{"compound": "PdK2F4", "space_group": "#123", "system": "neutral vacancy on the Pd sublattice, 28-atom cell, chemical potentials of the pure elements", "method": "optPBE-vdW", "remark": "doubtful: it includes the strain energy of another functional's geometry", "formation enthalpy [eV]": 3.55}
{"compound": "Cu", "space_group": "Fm-3m", "system": "Co substituting for Cu, 12.5% Co", "method": "DFT-PBEsol", "density of electronic states g(E) within roughly 0.4 eV on either side of the Fermi level [states/eV per atom]": 0.732, "spin polarization ratio near the Fermi energy [%]": -49.92, "net spin magnetisation per cell [μ_B]": 0.925, "largest local magnetic moment (spin contribution) [μ_B]": 0.987}
{"compound": "FeMn3Hf2", "space_group": "#194", "method": "DFT-r2SCAN", "unit-cell parameter a [Å]": 5.164, "lattice constant c [Å]": 8.334, "volumetric mass density [g/cm^3]": 9.968, "average nearest-neighbor distance [Å]": 2.708, "min. internuclear distance [Å]": 2.563}
{"compound": "NiFeSe4", "space_group": "#14", "method": "DFT (LDA)", "density of electronic states g(E) within roughly 0.4 eV on either side of the Fermi level [states/eV per atom]": 0.660, "largest local magnetic moment (spin contribution) [μ_B]": 0.000}
{"compound": "Ca2Pt3InAl4", "space_group": "P-4m2", "system": "neutral In interstitial, 30-atom cell", "method": "DFT-r2SCAN", "max. displacement of host atoms [Å]": 2.336}
{"compound": "Cu3AsTe4(010)", "space_group": "#31", "system": "slab thickness = 14.3 Å", "method": "DFT-PBEsol", "surface energy σ [J m-2]": 0.31}
{"compound": "Sc8Te7Se5", "space_group": "#1", "method": "WC", "remark": "doubtful: it includes the strain energy of another functional's geometry", "ΔE_mix vs. Fddd Sc2Te3 and Fddd Sc2Se3 [meV per atom]": 21.28}
{"compound": "TlGeVCl6", "space_group": "#149", "method": "DFT (LDA)", "largest local magnetic moment (spin contribution) [μ_B]": 2.210}
{"compound": "Sc8ZnCuSe2S4", "space_group": "C2/m", "method": "MACE-MPA-0 (machine-learned potential)", "arithmetic mean of the Voigt and Reuss shear moduli [GPa]": 47.60, "Young's modulus E in the Hill approximation [GPa]": 120.6, "maximum zone-centre vibrational frequency of the computational cell [cm⁻¹]": 301.6, "ΔE_mix vs. P2/m Sc4CuSeS2 and P2/m Sc4ZnSeS2 [meV per atom]": -1.237, "Poisson's ratio (Voigt–Reuss–Hill average)": 0.267, "isotropic aggregate V_P [km s⁻¹]": 5.907}
{"compound": "Zn4STe2Se", "space_group": "#6", "method": "DFT-PBEsol", "V/N [Å³/atom]": 24.3}
{"compound": "cotunnite (PbCl2)", "system": "(110)-oriented surface, slab thickness = 5.4 Å", "method": "DFT (LDA)", "valence band maximum below the vacuum level [eV]": 7.14}
{"compound": "TaNbMo2C2", "space_group": "P3m1", "system": "neutral Mo vacancy (site 2 of 2), 24-atom cell", "method": "DFT-r2SCAN", "mean outward NN displacement Δr around the defect [Å]": 0.019, "max. displacement of host atoms [Å]": 0.094}
{"compound": "Cd4MgS3Te2", "space_group": "#119", "system": "neutral vacancy on the S sublattice (site 1 of 2), supercell of 30 atoms", "method": "DFT-HSE06", "calculated width of the largest electronic gap close to E_F [eV]": 1.846, "calculated energy gap between occupied and unoccupied states [eV]": 1.846}
{"compound": "IrScBaO6", "space_group": "#149", "system": "neutral vacancy on the O sublattice, supercell of 27 atoms", "method": "DFT-HSE06", "remark": "doubtful", "net spin magnetisation per cell [μ_B]": 4, "largest local magnetic moment (spin contribution) [μ_B]": 1.687}
{"compound": "TlCNS(010)", "space_group": "#57", "system": "slab thickness = 13.3 Å", "method": "DFT-r2SCAN", "calculated band gap E_g [eV]": 2.42}
{"compound": "chalcopyrite CuBS2", "system": "Ta-for-Cu substitution, 1/8 substitution", "method": "N12", "remark": "doubtful: it includes the strain energy of another functional's geometry", "ΔE_sub [eV]": 3.96}
{"compound": "orthorhombic perovskite YLaO3", "system": "Ta-for-Y substitution, 1/8 substitution", "method": "DFT-r2SCAN", "net spin magnetisation per cell [μ_B]": 2}
{"compound": "AlAg2F5(010)", "space_group": "#71", "system": "slab thickness = 14.0 Å", "method": "DFT-HSE06", "valence band maximum below the vacuum level [eV]": 8.21}
{"compound": "WRbCl6(11-20)", "space_group": "#166", "system": "slab thickness = 4.7 Å", "method": "DFT-r2SCAN", "average nearest-neighbor distance [Å]": 2.473, "distance between the top and bottom atomic planes of the slab [Å]": 3.283, "min. internuclear distance [Å]": 2.325}
{"compound": "Zr2TiCu", "space_group": "P4/mmm", "system": "(110) surface, 6.5 Å film", "method": "DFT-r2SCAN", "density of electronic states g(E) within roughly 0.2 eV on either side of the Fermi level [states/eV per atom]": 1.383}
{"compound": "Pt16ZrHf", "space_group": "#12", "method": "GFN1-xTB (tight binding)", "ΔE_mix vs. I4/mmm HfPt8 and I4/mmm ZrPt8 [meV per atom]": 0.906}
{"compound": "GaAlNi8Zr4Sb2", "space_group": "#12", "method": "r2SCAN+rVV10", "V/N [Å³/atom]": 15.0}
{"compound": "Cu3SrGe2(100)", "space_group": "#12", "system": "slab thickness = 21.3 Å", "method": "DFT-PBEsol", "calculated band gap E_g [eV]": 0.00}
{"compound": "TmNaS2O8(010)", "space_group": "#11", "system": "slab thickness = 10.3 Å", "method": "HISS", "E_vac − E_CBM [eV]": 3.85}